Computed values

Nb6Zn7 in R-3m, structure optimized with r2SCAN
functional: r2SCAN + SOC + Boltzmann transport with a constant mean free path
remark: the same calculation in r2SCAN missed its lab check
normal Hall coefficient at 295 K (low field along a, negative for n-type conduction): 5.66 ×10⁻¹⁰ m³/C
ordinary Hall resistivity per unit field ρH/B at 295 K for weak B along c (negative for electron-like conduction): -30.8 ×10⁻¹⁰ m³/C
ordinary Hall coefficient R0 in the weak-field limit at 295 K, averaged over directions (negative for electron-like carriers): -6.48 ×10⁻¹⁰ m³/C

aqueous etch step in which H2O cleaves the Ge-Ge bond of Ge(GeH3)(SiH3)(OH)-GeH3 (cluster model of SiGe), pure water, 3 explicit water molecules added, direct reaction, no adduct formed
functional: B3LYP-D4/C-PCM
remark: this method missed its lab check; ωB97M-V's barriers for Ge and SiGe are far above those from measured etch rates
Gibbs energy change at 25 °C on going from the structure at the foot of the ωB97M-V barrier to the one at its top: 150.1 kJ/mol

polar orthorhombic (Pca21) Hf0.5Zr0.5O2 with Ca on 6.25% of the cation sites and compensating vacancies on 3.12% of the O sites, (111) film at -2% biaxial strain, one quasi-random Hf15Zr15Ca2O62 cell, single domain, axis 1 the long one and 3 along the polarization as counted from fluorite
functional: r2SCAN+rVV10
clamped-ion e33: 0.56 C/m²
internal-strain contribution to the piezoelectric constant e33: -2.37 C/m²
clamped-ion elastic modulus C33: 443 GPa

pristine Cu(111), surface Cu atom (bonded to 9 Cu, and to C of the adsorbate; 0.1 Å above the adsorbate-free surface's top heavy atom; one of 2 alike) beside intact adsorbed CoCp(CO)2, at a coverage of 1.14/nm²
functional: r2SCAN ΔSCF on r2SCAN+rVV10 geometries
remark: its lab check passed, but had no case like this
binding energy Eb of the copper 2p3/2 level with respect to the Fermi energy after calibration to one experimental line: 933.14 eV
Cu 2p3/2 relative binding energy (substrate line set to zero): 0.34 eV
Cu 2p3/2 XPS shift due to initial-state effects, measured from the substrate's own peak: 0.51 eV
Cu 2p3/2 XPS shift due to final-state effects, measured from the substrate's own peak: -0.17 eV

one Ag atom on a free-standing GaSe monolayer missing one Se atom from its upper face, adsorption site on approach from below
functional: r2SCAN+rVV10
remark: this method missed its lab check
signed height from the midplane of the layer, positive above: -4.02 Å

clean RuAl(110), C atom (bonded to O and Cr; one of 2 alike) of intact adsorbed Cr(CO)6, at a coverage of 1.00/nm²
functional: PBEsol ΔSCF on r2SCAN+rVV10 geometries
remark: not checked against measurements; at best metastable, as a reacted form is lower
XPS chemical shift of C 1s vs. C bonded to O and Cr in the free Cr(CO)6 molecule, corrected by adding the adsorbate-free surface's work function: -3.06 eV

the third transition state in the aqueous cleavage of the Si-N bond of Si(NH2)F2-N(SiH3)2 (a cluster model of silicon nitride) by acid hydrolysis with H3O⁺, 3 further explicit waters, etchant at 1 mol/L, associative path; at this point: H transfer
functional: ωB97M-V/SMD//B3LYP-D4
Si-N Wiberg bond order (bond to the leaving group): 0.61
IAO atomic charge at the Si centre: 1.92 e
IAO charge q(N) of the leaving atom: -1.21 e

single gas-phase pair of neutral O and Ge atoms, lowest-energy state found, classical scattering from the repulsive branch, as a function of c.m. collision energy
functional: scalar-relativistic r2SCAN
remark: not checked against measurements
diffusion cross-section Q⁽¹⁾ at E = 100 eV: 2.41 Å²
diffusion cross-section Q⁽¹⁾ at E = 300 eV: 1.40 Å²
diffusion cross-section Q⁽¹⁾ at E = 1000 eV: 0.657 Å²
diffusion cross-section Q⁽¹⁾ at E = 3000 eV: 0.296 Å²

clean Cu2O(111), Cl atom (bonded to Cu of the surface) of reacted HCl (split into Cl (on Cu) and H (on O)), at a coverage of 0.81/nm²
functional: HSE06 ΔSCF on r2SCAN+rVV10 geometries
remark: its lab check passed, but had no case like this; another termination may be more stable; the surface is metastable, as it has a lower form; includes a rearrangement of the slab; other products may be lower
BE(Cl 2p3/2) relative to E_vac of the surface prior to adsorption (single-line experimental calibration): 202.99 eV

reaction (Cp)* → cyclo[CCHCHCHCH]* + H* on Si-terminated CoSi2(111) precovered with 16.1 Si per nm², surface cell area 1.12 nm²
functional: harmonic transition-state theory on optB88-vdW//rev-vdW-DF2
remark: the same calculation in rev-vdW-DF2 missed its lab check on clean surfaces' barriers; the barrier may be too high, as the path starts above the reactants' lowest state
decadic logarithm of the forward rate coefficient in s⁻¹ at 200 °C: -1.1
decadic logarithm of the forward rate coefficient in s⁻¹ at 300 °C: 1.5
decadic logarithm of the forward rate coefficient in s⁻¹ at 400 °C: 3.4
log10 of the reverse rate constant in s⁻¹ at 300 °C, per site at unit coverages: 2.2

amorphous In-Ga-Zn oxide (In:Ga:Zn = 1:3:2), Ga atom (bonded to 5 O; 3.13 Å from the defect) at interstitial H (charge -1; as a hydroxyl; nearest metals Zn at 2.4 Å, Zn at 2.5 Å, Zn at 2.8 Å, In at 2.9 Å and Ga at 2.9 Å)
functional: r2SCAN
remark: such values missed their lab check; a learned potential made the glass; metals trap two of the electrons, and in HSE06 such forms are almost never as stable as charge +1; the sign means little, as η is near 1
quadrupole interaction constant C_Q of the ⁷¹Ga nucleus: -14.6 MHz
asymmetry parameter η of the electric field gradient tensor: 0.99

one boron atom incorporated on the scandium sublattice of Al3Sc at 2.6 Å below the Al/Sc-terminated (111) face, B displaced from the lattice site after relaxation
functional: rev-vdW-DF2
Δz of B from the topmost clean-surface atoms (positive outward): -1.31 Å
B displacement from the ideal lattice site: 1.83 Å
nearest B–Al separation: 2.18 Å
nearest B–Sc separation: 2.36 Å
net Bader charge of B: -2.83 e
maximal displacement magnitude among host atoms: 1.11 Å

monoclinic Ga2O3, F(O)-V(Ga), charge -2, on the Ga site with 4 O at 1.84 to 1.87 Å, the Ga site with 4 O at 1.84 to 1.87 Å, the Ga site with 4 O at 1.84 to 1.87 Å and the O site with 3 Ga at 1.84 to 1.94 Å, atom: Ga with 6 O at 1.92 to 2.04 Å, part of the defect
functional: r2SCAN
QTAIM atomic charge of Ga in the ground state: 2.00 e

amorphous In-Zn mixed oxide with a molar In-to-Zn ratio of 1:1, In atom (bonded to 5 O; 2.18 Å from the defect) at an O vacancy (charge +2; the missing O was bonded to 3 In and 1 Zn; nearest metals Zn at 2.1 Å, In at 2.2 Å, In at 2.5 Å, In at 2.7 Å and Zn at 3.4 Å)
functional: LAK on r2SCAN geometries
remark: such values missed their lab check, which had only other elements; a learned potential made the glass
¹¹⁵In NQCC (C_Q): 301 MHz

LuNiPb in P-62m, structure optimized with r2SCAN
functional: r2SCAN
ballistic conductance per unit area across the (0001) plane: 0.519 ×10¹⁵ S/m²
ballistic conductance per unit area across the (10-10) plane: 0.174 ×10¹⁵ S/m²
ballistic conductance per unit area across the (11-20) plane: 0.170 ×10¹⁵ S/m²
ballistic conductance per unit area across the (10-11) plane: 0.469 ×10¹⁵ S/m²

homogeneous gas reaction in which RhCl(CO)2 oxidatively adds H2O to afford RhH(OH)Cl(CO)2
functional: CCSD(T)//ωB97X-D3(BJ)
remark: the same calculation in ωB97M-V missed its lab check on activation energies; its basis overbinds saddles with such heavy atoms, so the barrier is probably too low
singlet TS enthalpy relative to isolated reactants (T = 298 K): 66.5 kJ/mol